Calculated properties

[rev-vdW-DF2] Ru(acac)2* + H* → Ru(acac)* + Hacac* on Ru(10-15), Hacac: acetylacetone (enol), acac: acetylacetonate (remark: close to its periodic image, so may depend on the cell's size): Ru-O distance in the transition state (breaking bond) = 3.43 Å, O-H distance in the transition state (forming bond) = 1.38 Å, magnitude of the transition state's imaginary frequency (rigid slab) = 1065 cm-1, net Bader charge on the adsorbate in the transition state = -0.99 e, zero-point correction to the forward barrier = -0.12 eV
[rev-vdW-DF2] reaction Ru(acac)(CO)2* → Ru(CO)2* + acac* on Al-terminated RuAl(100), acac: acetylacetonate (remark: an earlier saddle may be higher): Ru-O distance in the transition state (breaking bond) = 3.37 Å, magnitude of the transition state's imaginary frequency (rigid slab) = 26 cm-1, net Bader charge on the adsorbate in the transition state = -3.01 e, zero-point correction to the forward barrier = -0.03 eV